## NbCu2 in I4/mmm, (110) surface, 9.6 Å film
BEEF-vdW results
calculated electronic band gap: 0.00 eV

## theta-aluminium oxide (100) surface, t_film = 5.7 Å
HSE06@PBE results
calculated electronic band gap: 6.17 eV
lab value: bulk Al2O3 (θ, C2/m): band gap 7.4 eV

## CsKAc2Cl8 in Imma
HSE06 results
calculated electronic band gap: 5.10 eV

## trigonal H2P2ZrO6 in P-3, nanosheet, 1-layer
r2SCAN+D3(BJ) results
calculated electronic band gap: 5.42 eV

## tetragonal TiPt3 (100) surface in I4/mmm, t_film = 9.7 Å
HISS results
calculated electronic band gap: 0.00 eV

## Au4Zn in R-3m, (10-11) surface, 10.0 Å film
HSE12s results
calculated electronic band gap: 0.00 eV

## Sr2ZnPBi in P21/m, (010) surface, 8.9 Å film
HSE06 results
calculated electronic band gap: 1.27 eV

## Nb2Ru in I4/mmm, (001) surface, 19.1 Å film
HSE06 results
calculated electronic band gap: 0.00 eV

## tetragonal SrCaCoMoO6 in I-4
r2SCAN results
calculated electronic band gap: 0.00 eV

## ScZr8, (001) slab, around 9 angstroms thick, outermost scandium swapped out for lutetium
PBEsol results
calculated electronic band gap: 0.00 eV

## orthorhombic TiTaMo4 in Cmmm
r2SCAN+SOC results
calculated electronic band gap: 0.00 eV

## monoclinic Hf2ZrNi3PdAs4 in Cm
HSE06 results
calculated electronic band gap: 0.61 eV

## Sr3CaZr4O12 in Pm
MS0 results
calculated electronic band gap: 4.33 eV

## NpSb in Fm-3m
PBEsol+SOC results
calculated electronic band gap: 0.00 eV

## Mg4Zn4TeSSe6 in Cm
PBE0-1/3 results
calculated electronic band gap: 3.60 eV

## trirutile LiNbWO6 (100) surface, t_film = 7.0 Å
optPBE-vdW results
calculated electronic band gap: 2.81 eV